{"formula": "substitutional N at the O site in a-InGaZnO with In:Ga:Zn = 1:1:4", "case": "at an O site originally bonded to Zn at 1.99 Å, Zn at 2.03 Å, Zn at 2.04 Å, Zn at 2.09 Å", "xc": "DD-PBE0", "remark": "a learned potential made the glass; not checked against measurements, and a related check on crystals missed; a single hole may be bound too weakly; one site in one model", "(+/0) charge transition level below the CBM [eV]": 1.32, "(0/-) charge transition level below the CBM [eV]": 1.46, "(+/0) charge transition level above the VBM [eV]": 1.97, "(0/-) charge transition level above the VBM [eV]": 1.84}
{"formula": "wurtzite gallium(III) nitride", "case": "B–vacancy complex (B(Ga)–V(Ga)), net spin 1 μB at charge -2 and 0 μB at charge -3", "xc": "hybrid DFT (HSE06)", "remark": "such energies were too low in their lab check", "classical (Franck-Condon) emission energy for radiative electron capture at charge -2 [eV]": 0.19, "vertical excitation energy from the defect level to the CBM, initial charge state -3 [eV]": 1.54, "photon energy of vertical emission on hole capture at charge -3, if radiative [eV]": 1.67, "E_opt (vertical), hole photoionization to the valence band from charge -2 [eV]": 3.03}
{"formula": "Li4RhH5", "sg": "I4/mmm", "case": "r2SCAN structure", "xc": "DFT (r2SCAN)", "Sharvin conductance per unit area through the (001) plane [×10¹⁵ S/m²]": 0.420, "Sharvin conductance per unit area through the (100) plane [×10¹⁵ S/m²]": 0.388, "Sharvin conductance per unit area through the (110) plane [×10¹⁵ S/m²]": 0.364, "Sharvin conductance per unit area through the (101) plane [×10¹⁵ S/m²]": 0.435, "Sharvin conductance per unit area through the (111) plane [×10¹⁵ S/m²]": 0.439}
{"formula": "InGaZnO4 in the amorphous state", "case": "In atom (bonded to 5 O and 1 H; to 5 O without the defect; 2.17 Å from the defect) at an O vacancy holding two H (charge 0; as two H on metals; the missing O was bonded to 1 In, 1 Ga and 1 Zn; nearest metals Ga at 1.9 Å, Zn at 2.3 Å, In at 2.5 Å, Ga at 2.8 Å and Ga at 3.1 Å)", "xc": "DFT (r2SCAN)", "remark": "not checked against measurements; a learned potential made the glass; includes a lasting rearrangement of the glass; with the core hole its sign may differ", "ΔE_B(In 1s, initial state) with respect to the pristine-film In average [eV]": -0.34, "In 1s binding energy shift in the initial-state approximation, relative to the same atom without the defect [eV]": -0.11}